Calculated properties

An O atom (bonded to 2 Ga and 1 Zn; 3.00 Å from the defect) at interstitial H (charge -1; as H on metal; nearest metals Ga at 1.6 Å, Ga at 2.5 Å, In at 2.7 Å, Ga at 3.2 Å and Ga at 3.8 Å) in amorphous InGaZnO4 of low density (5.24 g/cm³) was studied in DFT (r2SCAN) (remark: not checked against measurements; a learned potential made the glass; usually not the lowest form at this charge; without the cell's charged background, about 0.2 eV higher per unit of positive charge; with the core hole its sign may differ), where its initial-state O 1s binding-energy shift (relative to its element's mean in the defect-free film) equals -0.05 eV and its initial-state O 1s binding-energy shift (relative to the same atom without the defect) equals 0.02 eV.